Calculated properties

When cubic MoReIrGe in F4̄3m is calculated with OFR2, the density of states within about 0.2 eV of the Fermi level is 1.059 states/eV per atom and the mean Fermi velocity is 2.768 10⁵ m/s.

We ran HSE06 hybrid DFT on Mg3La3NiPd2 in P-62m and found that its density of states within about 0.2 eV of the Fermi level is 0.614 states/eV per atom.

When trigonal Co₂AlSn₂ in P3̄m1 (+2% equibiaxial strain in (101̄0)) is calculated with r2SCAN meta-GGA, the density of states within about 0.2 eV of the Fermi level is 0.341 states/eV per atom, the energy relative to the unstrained cell is 9.682 meV/atom and the mean in-plane stress, positive in tension is 4.803 GPa.

When tetragonal ZrPd₅Ga in P4/mmm (-2% [001] uniaxial strain) is calculated with AM05, the density of states within about 0.2 eV of the Fermi level is 0.174 states/eV per atom.

When rhombohedral Pd₃Sn₄ in R3̄m is calculated with DFT (PBEsol), the density of states within about 0.2 eV of the Fermi level is 0.354 states/eV per atom.

We ran LAK on trigonal Ru₂BiO₆ in P3̄1m (+1% equibiaxial strain in (0001)) (remark: doubtful: the average over energy may be far from the value at the Fermi level itself, and can even change the other way) and found that its density of states within about 0.2 eV of the Fermi level is 0.780 states/eV per atom.

We ran r2SCAN meta-GGA on cubic MoCr₄Al in F4̄3m and found that its density of states within about 0.2 eV of the Fermi level is 0.547 states/eV per atom.

When Au2CoSn in F-43m is calculated with rev-vdW-DF2, the density of states within about 0.2 eV of the Fermi level is 0.878 states/eV per atom, the mean Fermi velocity is 3.361 10⁵ m/s, the spin polarisation near the Fermi level is -58.82 % and the largest spin moment on one atom is 1.297 μB.

We ran HSE06 hybrid DFT on tetragonal Cu₃AsTe₄ in I4̄2m and found that its density of states within about 0.2 eV of the Fermi level is 0.127 states/eV per atom.

When tetragonal CaFePdSi₂ in I4̄m2 is calculated with r2SCAN meta-GGA, the density of states within about 0.2 eV of the Fermi level is 0.383 states/eV per atom.

When cubic CmPt₂ in Fd3̄m (at p = 3 GPa) is calculated with HSE06 hybrid DFT, the density of states within about 0.2 eV of the Fermi level is 0.320 states/eV per atom, the spin polarisation near the Fermi level is 26.79 % and the largest spin moment on one atom is 6.943 μB.

We ran r2SCAN meta-GGA on Mn2Al2Si in P-3m1 and found that its density of states within about 0.2 eV of the Fermi level is 0.534 states/eV per atom, its spin polarisation near the Fermi level is -52.16 %, its shear modulus (Hill average) is 59.42 GPa, its Young's modulus (Hill average) is 152.4 GPa, its elastic constant C11 is 200.7 GPa and its elastic constant C12 is 118.3 GPa.

We ran optB88-vdW on Mo3NbW2Ag2 in Pmm2 (at 3 GPa) and found that its density of states within about 0.2 eV of the Fermi level is 0.973 states/eV per atom.

When cubic PbSnS₃ in Pm3̄m (at p = 12 GPa) is calculated with DFT-LDA, the density of states within about 0.2 eV of the Fermi level is 0.247 states/eV per atom, the shear modulus (Hill average) is 47.44 GPa, the Young's modulus (Hill average) is 126.1 GPa, the elastic constant C11 is 237.1 GPa, the elastic constant C12 is 65.74 GPa and the elastic constant C44 is 31.22 GPa.

We ran HSE06 hybrid DFT on orthorhombic MnCo₄Al₂Cd in Pmmm (at the lattice parameters of MnCo₄Al₂In) and found that its density of states within about 0.2 eV of the Fermi level is 0.361 states/eV per atom, its spin polarisation near the Fermi level is -28.40 % and its largest spin moment on one atom is 3.838 μB.

We ran AM05 on CrWN2 in Pmm2 (-1.6% biaxial strain in the (001) plane) and found that its density of states within about 0.2 eV of the Fermi level is 0.606 states/eV per atom and its mean Fermi velocity is 3.372 10⁵ m/s.